DFT results

HSE06 gives Bi24RhAs7S48 [P1] a calculated Eg^dir of 1.61 eV.
r2SCAN gives the (101) surface of AuLa [No. 62] a surface energy σ of 0.92 J/m².
r2SCAN gives Cu3Ga5Nd2 [No. 115] (remark: 4f moments left out) a magnetization M of 0.00 μB/atom.
r²SCAN+rVV10 gives AlPt6Sr2 [No. 12] an atomic volume of 18.8 Å³/atom.